Simulation summary

With r²SCAN, we obtain for LaPt2Al (Pnma) a formation energy of -1.19 eV/atom.
With r2SCAN+rVV10, we obtain for Br₂GePtTe₂ (P3m1) a formation energy of -0.47 eV/atom.
Calculations on CoNa₅O₄ (C2) with r²SCAN yield a formation energy of -1.41 eV/atom.
Calculations on B₂Cr₂V (Cmmm) with r²SCAN yield a formation energy of -0.50 eV/atom.
With PBE, we obtain for Pt₈V (I4/mmm) a formation energy of -0.28 eV/atom.
With r²SCAN, we obtain for Cs3Er2Sb3 (Cmcm) a formation energy of -0.84 eV/atom.
Calculations on MgNiGe2O6 (C2/c) with r2SCAN+U yield a formation energy of -2.05 eV/atom.
With r²SCAN, we obtain for MgNa₂O₄Si (Pc) a formation energy of -2.67 eV/atom.